Within r2SCAN, Ti at the Σ9 (114)[1-10] symmetric tilt grain boundary in bcc W (substituting for W 2.7 Å from the boundary plane, one solute atom per 0.85 nm²) (remark: this method missed its lab check) is found to have a segregation energy from a substitutional site in bulk W (negative if bound) of 0.13 eV.